{"compound": "β-silicon nitride", "space_group": "#176", "system": "antisite Si on the N sublattice adjacent to a N vacancy, on the N site with 3 Si neighbours at a mean 1.74 Å and the N site with 3 Si neighbours at a mean 1.74 Å, net spin 0 μB at charge -2 and 1 μB at charge -3", "method": "DFT-r2SCAN", "remark": "such energies were too low in their lab check", "vertical photoionization energy (electron release from charge -3) [eV]": 1.04, "vertical emission energy if radiative (hole capture at charge -3) [eV]": 3.95}